With rev-vdW-DF2//r2SCAN+rVV10, we obtain for the reaction NH3 → NH2* + H* (dissociative adsorption) on adsorbate-free Cu(110) (1.08 nm² slab cell) (remark: r2SCAN+rVV10 missed its lab check on barriers) an Ea (relative to the adsorbed state) of 1.43 eV, a TS energy vs. separated reactants of 0.57 eV and a reverse reaction barrier of 1.02 eV. Calculations on a pair made of carbon in an interstitial position and a substitutional germanium atom in silicon-I (total magnetization (μB): 1 for q = +1, 0 for q = 0) with DFT (r2SCAN) (remark: such values missed their lab check) yield a structural relaxation energy of the q = +1 state from the atomic positions of the q = 0 state of 0.08 eV, an electron–phonon coupling strength (Huang–Rhys factor) in charge state +1, from the geometry of charge state 0 of 2.6, an effective vibrational energy ħΩ of the charge +1 state along the +1/0 configuration coordinate of 31 meV, a structural relaxation energy of the q = 0 state from the atomic positions of the q = +1 state of 0.09 eV, an electron–phonon coupling strength (Huang–Rhys factor) in charge state 0, from the geometry of charge state +1 of 2.6 and an effective vibrational energy ħΩ of the charge 0 state along the +1/0 configuration coordinate of 33 meV. Calculations on the Langmuir–Hinshelwood step N₂H₄* + I* → NH₂NH* + HI* on the (321) surface of Mo precovered with 5.4 I per nm² (simulation cell of 1.11 nm² in the surface plane) with rev-vdW-DF2 (remark: not checked against measurements; the layer rearranges into a higher form than its reference, and a lower one may exist) yield an energy of reaction with all species adsorbed separately of 1.06 eV. Calculations on interstitial oxygen close to the interface of o-Hf₀.₅Zr₀.₅O₂(100) with amorphous Al₂O₃ (0.6 Å into the orthorhombic Hf0.5Zr0.5O2 from interface 1, bonded to 1 Al + 1 Hf + 1 O + 1 Zr at charge +2, bonded to 1 Al + 1 Hf + 1 Zr at charge -2) with hybrid DFT (HSE06) (remark: one site in one model; the defect moves or rebonds away from this site) yield an integrated spin density in charge state -2 of 0.00 μB, a closest-neighbor bond length of the O atom, to Al, charge state -2 of 1.817 Å and a q_IAO(O), charge state -2 of -0.79 e.